Calculations on a neutral phosphorus-on-gallium antisite defect (site 1 of 4) in Ga6PAs5 [R3, #146] (24-atom simulation cell, with respect to the elemental phases) with PET-OMat-S (machine-learned potential) yield an E_form of 2.3 eV. Calculations on a neutral aluminum-on-arsenic antisite defect (site 3 of 3) in InAl5As6 [P1, #1] (36-atom simulation cell, with respect to the elemental phases) with SevenNet-0 (machine-learned potential) yield an E_form of 2.0 eV. Calculations on a neutral He interstitial in CuSeO4 [C2/c] (36-atom cell, from the pure elements) with GGA-PBEsol yield an E_form of 0.2 eV. With r2SCAN+rVV10, we obtain for a neutral cobalt monovacancy (site 1 of 2) in MgCo [Fd-3m, #227] (Co-rich limit, 24-atom supercell) (remark: doubtful: it includes the strain energy of another functional's geometry) an E_form of 1.1 eV. Calculations on a neutral scandium-on-magnesium antisite defect in MgSc2Zn [P4/mmm, #123] (32-atom simulation cell, with respect to the elemental phases) with HSE (remark: doubtful: it includes the strain energy of another functional's geometry) yield an E_form of 0.7 eV. With GGA-PBEsol, we obtain for a neutral sulfur monovacancy (site 4 of 6) in Cd7S6Se [R3m, #160] (42-atom simulation cell, with respect to the elemental phases) an E_form of 2.8 eV. Calculations on a neutral cobalt-on-aluminum antisite defect (next to 3 Al, 12 Co and 1 Nb) in TaNbCo8Al2 [P3m1, #156] (36-atom simulation cell, with respect to the elemental phases) with r²SCAN yield an E_form of 0.9 eV. With r2SCAN+SOC, we obtain for neutral hydrogen at an interstitial site in YPtZnAl2 [I4mm, #107] (25-atom simulation cell, with respect to the elemental phases) an E_form of 0.3 eV. With PET-OMAD-S (machine-learned potential), we obtain for a neutral S vacancy (site 8 of 8) in ZrWMo2S8 [P3m1] (36-atom cell, from the pure elements) (remark: doubtful: it includes the strain energy of another functional's geometry) an E_form of 2.4 eV. Calculations on a neutral tellurium monovacancy (site 3 of 3) in Sc5AsTe5 [C2/m, #12] (33-atom simulation cell, with respect to the elemental phases) with HSE (remark: doubtful: it includes the strain energy of another functional's geometry) yield an E_form of 3.8 eV. With r²SCAN, we obtain for a neutral Mg vacancy in Cs2MgI4 [I4/mmm] (35-atom cell, from the pure elements) an E_form of 5.1 eV. With MACE-MPA-0 (machine-learned potential), we obtain for a neutral Co interstitial in Na5Co2S4Br [I4mm] (36-atom cell, from the pure elements) an E_form of 1.5 eV. With TM, we obtain for a neutral platinum-on-palladium antisite defect in MgTiPtPd [F-43m, #216] (32-atom simulation cell, with respect to the elemental phases) an E_form of -0.4 eV. With r2SCAN+rVV10, we obtain for a neutral F vacancy (site 3 of 3) in MgCoF5 [C2/c] (28-atom cell, from the pure elements) (remark: not the ground state) an E_form of 3.0 eV. With GGA-PBEsol, we obtain for a neutral tin-on-scandium antisite defect in ScAgSn2Se4 [P2/m, #10] (32-atom simulation cell, with respect to the elemental phases) an E_form of 2.5 eV. Calculations on a neutral nitrogen-on-carbon antisite defect in Hf2CN [R3m, #160] (28-atom simulation cell, with respect to the elemental phases) with optB86b-vdW (remark: doubtful: it includes the strain energy of another functional's geometry) yield an E_form of -2.6 eV.